According to PBEsol, the S-doped asymmetric Σ75 (3 -4 0)/(2 -11 10) grain boundary (52.2°) in CsCl-type RuAl (lowest arrangement found, 3.0 solute atoms per nm²) (remark: not checked against measurements; the solute changed the boundary's structure) has an average segregation energy per solute atom relative to the most stable site in bulk RuAl (negative if bound) of -3.90 eV.